PBEsol run on sodium zinc arsenate (I-4), uniaxially strained by -2% along [100] finished: energy relative to the unstrained cell = 0.647 meV/atom, uniaxial stress, positive in tension = -0.710 GPa
PBEsol run on Ge2N2O (Imm2), +1.6% biaxial strain parallel to (001) finished: energy relative to the unstrained cell = 4.522 meV/atom, mean in-plane stress, positive in tension = 3.279 GPa
optB86b-vdW run on LaNbO4 (I41/a), +1.6% biaxial strain in the (001) plane finished: energy relative to the unstrained cell = 5.005 meV/atom, mean in-plane stress, positive in tension = 3.705 GPa
PET-OMAD-S (machine-learned potential) run on SrMg2As2 (P-3m1), uniaxially strained by +3% along [0001] finished: energy relative to the unstrained cell = 4.805 meV/atom, uniaxial stress, positive in tension = 2.116 GPa
BEEF-vdW run on LiHfIrGe (F-43m), +3% shear, axes [001] and [110] finished: energy relative to the unstrained cell = 4.268 meV/atom, shear stress = 3.013 GPa
HSE06 run on orthorhombic WSnO4, +0.5% biaxial strain parallel to (001) finished: energy relative to the unstrained cell = 0.329 meV/atom, mean in-plane stress, positive in tension = 0.766 GPa
Stillinger-Weber (force field) run on Cd3Zn3S2Te4 (P3m1), +2.25% shear, axes [1-100] and [0001] finished: energy relative to the unstrained cell = 1.032 meV/atom, shear stress = 0.532 GPa
SCAN+rVV10 run on ZnTe (F-43m), +4.5% shear strain between [001] and [110] finished: energy relative to the unstrained cell = 5.716 meV/atom, shear stress = 1.536 GPa
PET-OMAD-S+D3(BJ) (machine-learned potential) run on HgBe4S5 (I-4m2), uniaxially strained by -3% along [110], zero transverse strain finished: energy relative to the unstrained cell = 5.832 meV/atom, uniaxial stress, positive in tension = -4.048 GPa
BEEF-vdW run on anatase HfO2 (I41/amd), -1% uniaxial strain along [001] finished: energy relative to the unstrained cell = 0.682 meV/atom, uniaxial stress, positive in tension = -1.395 GPa
r2SCAN+D4 run on rock-salt BaO (Fm-3m), -1.2% biaxial strain in the (001) plane finished: energy relative to the unstrained cell = 3.296 meV/atom, mean in-plane stress, positive in tension = -1.951 GPa
MACE-MPA-0 (machine-learned potential) run on tetragonal PbTiO3 (P4mm), +4.5% biaxial strain in the (110) plane, other dimensions held (remark: doubtful: it relaxed to a cell whose proportions differ from the given one's by over 8%) finished: energy relative to the unstrained cell = 30.58 meV/atom, mean in-plane stress, positive in tension = 6.784 GPa